Computed values

AgAuCuIn (P3m1) was studied in DFT (LDA) (remark: doubtful: it includes the strain energy of another functional's geometry), where its formation energy equals 0.1 eV atom⁻¹.

rhombohedral NbSi6C5Ge2 (#160) was studied in PET-OMAD-S (machine-learned potential), where its formation energy equals 0.1 eV atom⁻¹.

Within optB86b-vdW, hexagonal V6PbGe (#187) (remark: doubtful: it includes the strain energy of another functional's geometry) is found to have a formation energy of 0.0 eV atom⁻¹.

Within DFT (r2SCAN), monoclinic PtNiGeSi (#4) (remark: doubtful: it includes the strain energy of another functional's geometry) is found to have a formation energy of -0.3 eV atom⁻¹.

cubic MnGa4 (#229) was studied in PBE+rVV10L, where its formation energy equals -0.2 eV atom⁻¹.

orthorhombic LiTiPO5 (#62) was studied in DFT (LDA), where its formation energy equals -3.0 eV atom⁻¹.

Y2Ni8GaAl (Cmmm) was studied in optB88-vdW (remark: doubtful: it includes the strain energy of another functional's geometry), where its formation energy equals -0.5 eV atom⁻¹.

Within DFT (LDA), Ge2Sc2Te5 (P-3m1) (remark: doubtful: it includes the strain energy of another functional's geometry) is found to have a formation energy of -0.6 eV atom⁻¹.

Within PBE+U, monoclinic Mn6FeO8 (#12) is found to have a formation energy of -1.7 eV atom⁻¹.

HfZrO4 (P21/c) was studied in DFT (r2SCAN) (remark: doubtful: it includes the strain energy of another functional's geometry), where its formation energy equals -3.8 eV atom⁻¹.

Within DFT (PBEsol), Zr5TiN6 (Pmmm) is found to have a formation energy of -1.9 eV atom⁻¹.

Within DFT (PBE), monoclinic Na2ZnTe2 (#14) is found to have a formation energy of -0.7 eV atom⁻¹.